## SnGeBr2I2 (P2/m), Sb substituting for Sn, 1 in 4
vdW-DF-C09 results
remark: doubtful: it includes the strain energy of another functional's geometry
energy of substitution: 1.99 eV

## ZnSe, Al_Zn, 1 in 16
DFT-LDA results
remark: doubtful: it includes the strain energy of another functional's geometry
energy of substitution: 0.99 eV

## C54 TiSi2 (Fddd), Nb substituting for Ti, 1 in 12
SevenNet-l3i5 (machine-learned potential) results
energy of substitution: 0.09 eV

## In2NP (P3m1), C_N, 1 in 9
revPBE+D3(BJ) results
energy of substitution: 1.85 eV

## HfZrTi2O8 (Imm2), Nb_Ti (site 1 of 2), 1 in 6
DFT (PBE) results
energy of substitution: 1.42 eV

## Mg3ZnO4 (Pm-3m), Cu substituting for Mg, 1 in 12
PET-OMat-S+D3(BJ) (machine-learned potential) results
energy of substitution: 5.30 eV

## WMoS4 (P-6m2), Fe substituting for Mo, 1 in 4
DFT-LDA results
remark: doubtful: it includes the strain energy of another functional's geometry
energy of substitution: 2.87 eV

## Al2AsP (P-4m2), Ga substituting for Al, 1 in 16
PBE+D3(BJ) results
remark: doubtful: it includes the strain energy of another functional's geometry
energy of substitution: 0.32 eV

## KHg2 (Imma), La_K, 1 in 8
r2SCAN meta-GGA results
energy of substitution: -0.08 eV

## tetragonal SrC2, La_Sr, 1 in 8
r²SCAN+rVV10 results
energy of substitution: -0.32 eV

## SnGe5Si2 (P3m1), Ga_Sn, 1 in 4
AM05 results
remark: doubtful: it includes the strain energy of another functional's geometry
energy of substitution: -0.24 eV

## KNbF6 (P42/mcm), Sn_Nb, 1 in 4
DFT (PBE) results
energy of substitution: 7.79 eV